* AgMnIn4S8 (space group R3m): r2SCAN net spin moment 0.29 μ_B/atom
* In₂VF₄ (space group I4/mmm, No. 139): r2SCAN+U shifted to the HSE06 gap ordinary refractive index at 589 nm 2.18, n (E ∥ c, λ = 589 nm) 2.20
* Yb(H2PO2)3 (space group C2/m): r2SCAN+rVV10 formation enthalpy -1.54 eV/atom
* Sr3Au4Al4 (space group I-43m): r2SCAN N(EF) with SOC 0.59 per eV per atom